## bare Si(100), with buckled dimers (p(2×2)) versus methylated amorphous SiO2 (a model of SiOCH), with 2.8 Si-CH3 and 1.4 OH per nm², initial uptake of SiH3Cl with no inhibitor, precursor pressure of 10 Pa
transition-state theory on optB88-vdW//r²SCAN+rVV10 (no better than guessing on published processes) results
remark: r2SCAN+rVV10 missed its lab check on sticking probabilities; first steps on ideal surfaces, not a film's selectivity; one patch of a glass that a learned potential made; the slab may have a lower form; this approach missed its lab check on selectivity
log10 of the uptake rate on bare Si over that on SiOCH (400 °C): 6.6
log10 of the uptake rate on bare Si over that on SiOCH (500 °C): 5.7
log10 of the uptake rate on bare Si over that on SiOCH (600 °C): 4.3